DFT results

HSE06 on r2SCAN geometries predicts that a Zn atom (bonded to 4 O at 1.87 to 2.42 Å) in low-density non-crystalline InGaZnO₄ (mass density 4.75 g/cm³) (defect-free, quenched sample 7) (remark: such values missed their lab check; a learned potential made the glass) has a C_Q (e²qQ/h) of ⁶⁷Zn of 48.1 MHz.